Compound; Symmetry; Theory; Result
Rh2Cm2O7; Fd-3m, cubic; r2SCAN; "sizes of spin moments (with spin-orbit coupling, Rh) 0.44 μB; sizes of spin moments (with spin-orbit coupling, Cm) 5.98 μB; net spin moment (with spin-orbit coupling) 11.70 μB per formula unit"
Hf6RuSi2; P-62m, hexagonal; r2SCAN; "reflectance (450 nm) 51 %; reflectance (550 nm) 50 %; reflectance (633 nm) 54 %; reflectance (650 nm) 55 %"
Pd12PtBi3; P4/mmm, tetragonal; r2SCAN; states at the Fermi level 0.36 per eV per atom
C3H7CoNO7; P2_12_12_1, orthorhombic; r²SCAN+U+rVV10; "mean Bader charge (N) -0.64 e; mean Bader charge (H) 0.35 e; mean Bader charge (Co) 1.48 e; mean Bader charge (C) 1.70 e; mean Bader charge (O) -1.20 e"